Calculated properties

Compound  Space group  System  Method  Result
monoclinic Y₃Se₂S₂  C2/m, No. 12  -  PBEsol  resistivity of a square wire of width 8 nm at 300 K 56.7 micro-ohm cm
tetragonal ordered Mg₀.₂₅Cd₀.₂₅Zn₀.₅Se  I-4, No. 82  -  r2SCAN+rVV10  formation enthalpy -0.95 eV/atom
elpasolite Rb₂KGaF₆  -  -  HSE06  calculated E_gap 8.46 eV
orthorhombic HfAs₂  Pnma, No. 62  -  rev-vdW-DF2  cell volume per atom 18.8 Å3/atom
tetragonal ZnInAlS₄  I-4, No. 82  -  r2SCAN, for one domain at 0 K  absolute c-axis piezoelectric strain coefficient d33 0.0 pC/N
Th2Zn2Te  R-3m  -  r2SCAN+rVV10  compression modulus 83 GPa
Mg5Ga6  Cmmm  -  r2SCAN  spectral bandwidth of optical hyperbolicity 0.34 eV; C* 5; L* value 83; a* (CIE 1976 L*a*b*) 5; b* -3; minimum plasma frequency over polarization directions 3.25 eV
rhombohedral MnFe₃Si₄  R3, No. 146  gap: HSE06  r2SCAN, with independent particles  thickness for OD 3 at 193 nm 44 nm; thin-film refractive index (n) at λ = 193 nm 2.99; k (film, λ = 193 nm) 2.28
tetragonal SrGa₃Ge  I4mm, No. 107  wavelength: 633, thickness: 10  r2SCAN+rVV10, for the best-conducting or the mean polarisation  lowest plasmon energy for the electric field along the most conductive direction or averaged over directions 13.27 eV
monoclinic Ta₃SBr₇  Cm, No. 8  -  r2SCAN+rVV10  compression modulus 35 GPa
CaMg30FeO32  P4/mmm  -  r2SCAN+U  cell volume per atom 9.5 Å3/atom
rhombohedral Li₂Pr₂Cu₁₅  R-3m, No. 166  -  r2SCAN  formation enthalpy -0.10 eV/atom